Formula	Symmetry	Case	Theory	Density of states N(E) averaged over approximately E_F ± 0.4 eV [states/eV per atom]
Hf3Ge2	P4/mbm, tetragonal	Re_Ge, substitution level 1/12	MS-B86bl	0.660